Crystal  Symmetry  Case  Functional  Remark  Result
InGaZnO4 (amorphous, low density, 4.75 g/cm³)  -  12 O atoms (those within 4 Å of the defect) at interstitial H (charge -1; as H on metal; nearest metals Zn at 1.7 Å, In at 2.1 Å, Zn at 2.9 Å, In at 2.9 Å and Ga at 3.3 Å)  r2SCAN  not checked against measurements; a learned potential made the glass; usually not the lowest form at this charge; without the cell's charged background, about 0.2 eV higher per unit of positive charge  site-averaged initial-state O 1s CLBE shift relative to the same sites without the defect -0.27 eV
rutile TiO2  P42/mnm  interstitial B  HSE06  a lower state may be missing; the host's gap is unsure; this method missed its lab check  trap level E_t − E_v (+3/+2) 3.18 eV; trap depth E_c − E_t (+3/+2) 0.23 eV
pristine Ru(0001)  -  isopropanol adsorbed, slab cell with a surface area of 1.01 nm²  transition-state theory on rev-vdW-DF2//r2SCAN+rVV10  this method missed its lab check on desorption  k_B T² d ln k_des/dT for molecular desorption at 250 °C 0.82 eV; log10 of the molecular desorption rate constant in s⁻¹ at 150 °C 6.9; log10 of the molecular desorption rate constant in s⁻¹ at 250 °C 8.8; log10 of the molecular desorption rate constant in s⁻¹ at 350 °C 10.0; log10 of the molecular desorption rate constant in s⁻¹ at 450 °C 10.9
beta-gallium oxide  -  Cu on the Ga site, charge-state-specific ground-state geometry  r2SCAN  not checked against measurements  charge-state +1 relaxation volume, Fermi level pinned to the valence band edge -0.6 Å^3; relaxation volume for q = +1, E_F at the CBM 6.6 Å^3
reaction Rh(acac)(CO)2* → Rh(CH3C(O)CHC(CH2)O)(CO)2* + H* on Rh(111) precovered with 23.5 B per nm²  -  1.57 nm² cell, acac: acetylacetonate  harmonic transition-state theory on rev-vdW-DF2  this method missed its lab check on clean surfaces' barriers; the surface itself rearranges; the layer has a lower arrangement that the search missed; the barrier may be too high, as the path starts above the reactants' lowest state; the search may have missed a lower arrangement of the layer; may be too fast, as any rise to the separated fragments isn't counted  lg(k_fwd/s⁻¹) at 200 °C -10.7; lg(k_fwd/s⁻¹) at 300 °C -6.8; lg(k_fwd/s⁻¹) at 400 °C -4.0
zincblende GeSi  -  F–O defect pair (F(i)–O(i)), an ordered alloy, charge -1, Cs symmetry, local vibrational mode: the 7th highest of 7 found about its light atoms, in a phonon gap  r2SCAN  the defect has a further local mode, which wasn't calculated  mode kinetic energy fraction on the defect F 0.39; mode kinetic energy fraction on the larger contributor of 2 nearby Ge atoms 0.15; fraction of the mode's kinetic energy on a nearby Ge atom (smaller contribution of 2 such atoms) 0.05; mode kinetic energy fraction on the defect O 0.03; vibration angle of the defect's F atom from a ⟨110⟩ direction 11 deg
a-SiO2 slab with 4.1 surface OH per nm²  -  reaction O-[C3H9Si]* + Hf(MeCp)2Me(OMe) → O-Hf(MeCp)2(OMe)* + [C3H9Si]Me (Hf(MeCp)2Me(OMe) = methoxo(methyl)bis(methylcyclopentadienyl)hafnium) at a full inhibitor layer of (dimethylamino)trimethylsilane (bound by SiMe3(NMe2) + H* → SiC3H9* + C2H7N; 2.8 per nm²), less one molecule per cell,, slab cell with a surface area of 1.45 nm²  HSE06-D3(BJ)//r2SCAN+rVV10  not checked against measurements; an unconfirmed saddle; one patch of a glass that a learned potential made; the slab has a lower form  transition-state energy relative to the separated reactants 1.32 eV; barrier height measured from the adsorbed state 2.36 eV
aqueous cleavage of the Ge-O bond of GeH2(GeH3)-OH (a cluster model of germanium) by H2O2 (keeping its O-O bond)  -  with 3 extra explicit water molecules and 1 M etchant, via an associative route  ωB97M-V/SMD//B3LYP-D4  this method missed its lab check; in ωB97M-V/SMD it lies below a neighboring minimum, so is no barrier from that side  Gibbs energy change at 25 °C on going from the separated reactants to transition state 1 (Ge-O formation accompanied by 2 H transfers) 95.7 kJ/mol; ΔG(separated reactants → TS2) for Ge–O bond cleavage with 2 transfers of H at 25 °C 96.2 kJ/mol
monoclinic (P21/c) Hf0.5Zr0.5O2 with Fe on 12.5% of the cation sites and compensating vacancies on 3.12% of the O sites  -  stress-free, one quasi-random Hf14Zr14Fe4O62 cell  r2SCAN+rVV10  not checked against measurements  ΔE vs. Pca2_1 -36.8 meV per formula unit
gas-phase reaction Sc(Me-amd)Cp2 → Sc(CH3NC(CH3)NCH2)Cp2 + H  -  Me-amd: N,N'-dimethylacetamidinate  rev-vdW-DF2//PBE0-D3(BJ)  not checked against measurements  298 K enthalpy of reaction 342.3 kJ/mol
wurtzite AlN in which Zn replaces 8.33% of the cations and O replaces 8.33% of the anions  -  zero stress, single Al44Zn4N44O4 SQS, monodomain state  r2SCAN+rVV10  -  clamped-ion piezoelectric stress constant e33 -0.46 C/m²; ion-relaxation contribution to e33 1.91 C/m²; C33 (clamped-ion) 462 GPa
single Al impurity in hydrogenated a-SiC with 42% H  -  q = +1, ensemble mean over amorphous models, lowest-energy site in each  r2SCAN  the glass is a bond-switching model  total spin moment of the cell 0 μ_B